r2SCAN meta-GGA run on non-crystalline Ga-Zn oxide of metal composition Ga:Zn = 5:1, O atom (bonded to 3 Ga; 3.53 Å from the defect) at interstitial H (charge +1; as a hydroxyl; nearest metals Ga at 2.3 Å, Ga at 2.4 Å, Ga at 2.7 Å, Ga at 2.9 Å and Ga at 3.1 Å) (remark: such values missed their lab check; a learned potential made the glass) finished: ¹⁷O QCC (C_Q) = 5.16 MHz, quadrupolar asymmetry = 0.73